Calculated properties

Compound & Space group & System & Theory & Result \\
\hline
Li₄Ba₃Bi₄ & Immm & (011) surface & r2SCAN+rVV10 & surface energy 0.7 J/m² \\
ZrMo₇ & P4/mmm & - & DFT-r2SCAN & shear modulus 101 GPa; Young's modulus 267 GPa \\
BaNiIn₂ & Cmcm & - & DFT-r2SCAN & net moment 0.0 μB per atom \\
Mn₁₂Ge₅ & I4/m & - & DFT-r2SCAN & density 6.38 g/cm³; energy above competing phases 45 meV/atom; cohesive energy 3.55 eV/atom; states at Fermi level 0.59 per eV per atom \\